[RPBE] Al solute atom in the Σ9 (221)/[1-10] symmetric tilt GB of face-centred cubic Cu, areal solute density 1/0.77 nm⁻² (remark: only its sign in r2SCAN was checked against measurements): free-surface minus interface segregation energy per solute atom (Rice-Wang, negative = embrittling), with the most stable site on either fracture surface = -0.02 eV
[RPBE] Cl segregated to the Σ3(110) twist grain boundary of bcc Mo, areal solute density 1/0.84 nm⁻² (remark: only its sign in r2SCAN was checked against measurements): free-surface minus interface segregation energy per solute atom (Rice-Wang, negative = embrittling), with the most stable site on either fracture surface = -5.39 eV
[RPBE] S impurity at the Σ5 (210)[001] symmetric tilt grain boundary in face-centered cubic Ir, areal solute density 1/0.83 nm⁻² (remark: only its sign in r2SCAN was checked against measurements; the fracture surfaces are metastable): Rice-Wang change in cleavage work per impurity atom (negative when embrittling), impurity left in place on cleavage = -2.53 eV
[DFT-r2SCAN] Mg substituting for Al at the Σ5 (310)[001] symmetric tilt grain boundary in RuAl with the CsCl structure, areal solute density 1/0.84 nm⁻² (remark: not checked against measurements): Rice-Wang change in cleavage work per impurity atom (negative when embrittling), impurity left in place on cleavage = -0.20 eV, change in ideal work of separation per area, solute remaining where cleavage leaves it = -0.04 J/m^2, solute segregation energy to the free surface of RuAl, substitutional bulk reference, no migration to another surface site after cleavage (negative favours segregation) = -1.26 eV
[DFT-r2SCAN] O atom at the [1-100]-axis symmetric tilt grain boundary on the (11-22) plane of hcp Ru, areal solute density 1/0.95 nm⁻² (remark: only its sign was checked against measurements; the host has moments that may be an artifact): free-surface minus interface segregation energy per solute atom (Rice-Wang, negative = embrittling), with the most stable site on either fracture surface = -3.61 eV, ΔW_sep per unit area with the solute on its preferred fracture surface, at the most stable site = -0.61 J/m^2
[RPBE] Ru substituting for Sc at the Σ5 (310)[001] symmetric tilt grain boundary in L12 Al3Sc, one solute atom per 1.06 nm² (remark: not checked against measurements): free-surface minus interface segregation energy per solute atom (Rice-Wang, negative = embrittling), with the most stable site on either fracture surface = -0.16 eV